DFT results

Q: What does DFT-PBEsol give for SrAuLiSi$_2$ (I$\bar{4}$m2) (remark: without LO-TO splitting)?
A: The highest phonon wavenumber at q = 0 (without LO–TO splitting) is 403 1/cm.

Q: What does DFT-PBEsol give for CoAl (P6/mmm) (remark: without LO-TO splitting)?
A: The highest phonon wavenumber at q = 0 (without LO–TO splitting) is 416 1/cm.

Q: What does DFT-PBEsol give for CdHgZnSe$_3$ (Cm) (remark: without LO-TO splitting)?
A: The highest phonon wavenumber at q = 0 (without LO–TO splitting) is 212 1/cm.

Task: estimate the DFT (r2SCAN) result for CsMg$_3$ZnPAs$_2$ (Pmm2) (remark: without LO-TO splitting).
Answer: highest phonon wavenumber at q = 0 (without LO–TO splitting) 330 1/cm

Q: What does DFT-PBEsol give for HfZnGa$_2$ (P4/mmm) (remark: without LO-TO splitting)?
A: The highest phonon wavenumber at q = 0 (without LO–TO splitting) is 215 1/cm.

Q: What does PET-OMAD-S (machine-learned potential) give for AgHg$_2$AlSe$_4$ (I$\bar{4}$2m) (remark: without LO-TO splitting)?
A: The highest phonon wavenumber at q = 0 (without LO–TO splitting) is 335 1/cm.

Task: estimate the rVV10 result for SrZnAsI (R$\bar{3}$m) (remark: without LO-TO splitting).
Answer: highest phonon wavenumber at q = 0 (without LO–TO splitting) 189 1/cm

Q: What does BEEF-vdW give for RbKCd$_2$P$_2$ (P$\bar{3}$m1) (remark: without LO-TO splitting)?
A: The highest phonon wavenumber at q = 0 (without LO–TO splitting) is 250 1/cm.